Computed values

With r²SCAN+rVV10, we obtain for pyrochlore Bi2Ir2O7 (110) on tetragonal AlInAs2 (100) [zincblende (110)] a shortest distance across of 1.76 Å and an interface dipole of -0.643 eV.
With r²SCAN+rVV10 with HSE06 band edges, we obtain for rock-salt NaI (110) on top of orthorhombic Sc2S3 (001) a valence offset (film less substrate) of -0.826 eV and a conduction offset (film less substrate) of 1.71 eV.
With r²SCAN+rVV10, we obtain for orthorhombic BaSiO3 (001) on hexagonal WSe2 (0001) a work of separation of 0.324 J/m², a shortest distance across of 3.14 Å and an interface dipole of -0.185 eV.
Calculations on tetragonal BaSrTi2O6 (100) [perovskite (110)] on cubic antiperovskite Ca3PN (110) with r²SCAN+rVV10 yield a work of separation of 0.907 J/m², a shortest distance across of 2.25 Å and an interface dipole of 1.31 eV.
Calculations on cubic RbHgF3 (110) on top of hexagonal MoTe2 (0001) with r²SCAN+rVV10 with HSE06 band edges yield a valence offset (film less substrate) of -1.68 eV and a conduction offset (film less substrate) of -0.666 eV.
With r²SCAN+rVV10 with HSE06 band edges, we obtain for a fcc Al (100) contact on tetragonal MgAs4 (101) (remark: this method failed a lab check: a barrier's change between two metals on one substrate) an electron barrier of 0.587 eV and a hole barrier of 0.816 eV.
With r²SCAN+rVV10 with HSE06 band edges, we obtain for a trigonal Sc2C (10-10) contact on eulytite-type Bi4Ge3O12 (110) (remark: this method failed a lab check: a barrier's change between two metals on one substrate) an electron barrier of 1.53 eV and a hole barrier of 3.05 eV.
Calculations on tetragonal Ga2Te5 (100) on α-GaGeTe (0001) with r²SCAN+rVV10 yield a work of separation of 0.184 J/m², a shortest distance across of 3.83 Å and an interface dipole of 0.0624 eV.
Calculations on KNbO3/KxNa1−xTaO3 (x = 0.5), coherently strained to (001)-oriented SrTiO3 with a dielectric-dependent hybrid with spin–orbit coupling yield a hole barrier from the first layer into the second of 0.167 eV, a calculated first layer's gap of 2.98 eV and a calculated second layer's gap of 4.01 eV.
With r²SCAN+rVV10, we obtain for P-3m1 ZrTe2(0001) on Fm-3m Cs2PbCl6(110) (remark: this method failed a lab check: work of separation) a work of separation of 0.168 J/m².
With r²SCAN+rVV10, we obtain for bcc Cs (110) on fcc Ag (110), coincidence cell 3 a work of separation of 0.829 J/m², a shortest distance across of 3.28 Å and a contact potential of -2.09 eV.
Calculations on γ-TiAl [P4/mmm] (partner: Cu(001)) with PBEsol yield a work of adhesion to Cu(001) by PBEsol of 3.66 J/m² and a wetting ratio with Cu(001) by PBEsol of 0.997.
Calculations on an α-Ga (111) contact on phase III KNO3 (11-20) with r²SCAN+rVV10 with HSE06 band edges (remark: this method failed a lab check: a barrier's change between two metals on one substrate) yield an electron barrier of 0.674 eV and a hole barrier of 4.38 eV.
With r²SCAN+rVV10 with HSE06 band edges, we obtain for a cubic MgAg (111) contact on tetragonal LaOF (101) (remark: this method failed a lab check: a barrier's change between two metals on one substrate) an electron barrier of 2.38 eV and a hole barrier of 4.01 eV.
Calculations on bcc Cr (100) on tetragonal PbClF (001) with r²SCAN+rVV10 (remark: this method failed a lab check: work of separation) yield a work of separation of 0.800 J/m².
Calculations on Cmcm VB(010) on F-43m AlP(110) with r²SCAN+rVV10 with HSE06 band edges (remark: this method failed a lab check: a barrier's change between two metals on one substrate) yield an electron barrier of 0.849 eV and a hole barrier of 1.42 eV.
Calculations on the Ta (110)/rock salt-type NaF (110) interface with r²SCAN+rVV10 with HSE06 band edges yield an electron barrier of 1.89 eV.
With HSE06 with r²SCAN's spin-orbit shift, we obtain for a bilayer with YOBr on top of HfS2 a calculated lower sheet's gap of 2.01 eV and a calculated upper sheet's gap of 5.89 eV.
Calculations on the Sb (01-12)/1L-Sb2Te3 junction with r²SCAN+rVV10 with HSE06 band edges (remark: this method failed a lab check: a barrier's change between two contacts, against spectra) yield an electron barrier of -0.159 eV and a hole barrier of 0.893 eV.
Calculations on tetragonal Ba2HfS4 (110) on rhombohedral Ag3AsSe3 (11-20) with r²SCAN+rVV10 yield a work of separation of 0.775 J/m², a shortest distance across of 2.47 Å and an interface dipole of -0.130 eV.
Calculations on a tetragonal Ta2Se (001) contact on hexagonal ZnO (10-10) with r²SCAN+rVV10 with HSE06 band edges (remark: this method failed a lab check: a barrier's change between two metals on one substrate) yield an electron barrier of 0.0886 eV and a hole barrier of 2.43 eV.
With r²SCAN+rVV10 with HSE06 band edges, we obtain for a cubic ZrN (100) contact on tetragonal CaO2 (001), coincidence cell 2 (remark: this method failed a lab check: a barrier's change between two metals on one substrate) an electron barrier of 1.45 eV and a hole barrier of 3.66 eV.
With r²SCAN+rVV10, we obtain for I4/mcm Co2B(101) on P4/nmm LaCuOSe(102) a shortest distance across of 1.89 Å and an interface dipole of 1.03 eV.
With r²SCAN+rVV10, we obtain for P4/nmm SrTiN2(001) on Fm-3m SrO(100) a work of separation of 0.665 J/m², a shortest distance across of 2.63 Å and an interface dipole of 0.582 eV.